DFT results

Within PBEsol, orthorhombic SrCa3Zn2N4 (Amm2) is found to have a mean distance from Sr to its 5 nearest neighbours of 2.557 Å.